[CCSD(T)//ωB97X-D3(BJ)] capture of a free electron by vapor-phase RhF(OH) with dissociation to RhF⁻ + OH (remark: not checked against measurements; a ground state's spin is unsure): thermochemical threshold energy at 0 K = 2.15 eV
[PBE0-D3(BJ)//ωB97X-D3(BJ)] gas-phase dissociative ionization e⁻ + BiPh → Bi⁺ + Ph + 2 e⁻ (remark: not checked against measurements; an atom's spin-orbit lowering may be too small): thermochemical threshold energy at 0 K = 9.65 eV